{"formula": "ZnGe0.75Sn0.25As2", "sg": "I-42d", "case": "substitutionally disordered alloy", "xc": "HSE", "calculated energy band gap [eV]": 0.98}
{"formula": "Zr0.257Ce0.743O2", "sg": "Fm-3m", "case": "random alloy", "xc": "HSE", "calculated energy band gap [eV]": 3.53}
{"formula": "In0.867Sc0.133N", "sg": "P63mc", "case": "random alloy", "xc": "HSE", "calculated energy band gap [eV]": 1.32}
{"formula": "SnS0.5Se0.5", "sg": "Pnma", "case": "random alloy", "xc": "HSE", "calculated energy band gap [eV]": 1.12}